First-principles data

amorphous Si3N4 surface with 4.3 NH2 nm⁻² and 4.3 NH nm⁻², reaction [C2H3O2]* + RuCp2 → C5H5* + [C2H3O2]Ru(C5H5) (RuCp2 = bis(cyclopentadienyl)ruthenium) at a full inhibitor layer of acetic acid (bound by AcOH + NH2* → C2H3O2* + NH3; 4.3 per nm²), less one molecule per cell,, 1.16 nm² supercell, gas pressure 10 Pa
functional: transition-state theory on optB88-vdW//r2SCAN+rVV10
remark: not checked against measurements; from a constrained structure, not a true saddle; its edge-sharing tetrahedra may be unusually reactive; one patch of a glass that a learned potential made; the slab has a lower form; with estimated vibrations
log10 of the rate constant from the adsorbed state in s⁻¹ at 250 °C: -33.0